Simulation summary

tetragonal polymorph of Hf0.5Zr0.5O2 (P42/nmc) with 3.12% of its cation sites taken by Y and 3.12% by P, stress-free, one quasi-random Hf15Zr15YPO64 cell; r2SCAN+rVV10; average Born effective charge of Y: 3.97 e; average Born effective charge of Hf: 5.32 e; average Born effective charge of Zr: 5.37 e; average Born effective charge of P: 4.08 e; average Born effective charge of O: -2.63 e